DFT results

With r2SCAN, we obtain for wurtzite SiGe (P63mc) a ΔE (vs. Pmma phase) of 20.92 meV/atom. Calculations on SiSn (Fm-3m) with SevenNet-0 (machine-learned potential) yield a ΔE (vs. Pmma phase) of -72.81 meV/atom. Calculations on LaHfNO2 (I212121) with PW91 (remark: doubtful: it includes the strain energy of another functional's geometry) yield a ΔE (vs. Pmma phase) of -111.5 meV/atom. With PET-OMAD-S (machine-learned potential), we obtain for NbAg (R-3m) a ΔE (vs. Pmma phase) of -44.28 meV/atom. With LDA, we obtain for SrCa (R-3m) (remark: doubtful: it includes the strain energy of another functional's geometry) a ΔE (vs. Pmma phase) of 5.80 meV/atom. With GFN1-xTB (tight binding), we obtain for 3C-SiC a ΔE (vs. Pmma phase) of -579.6 meV/atom.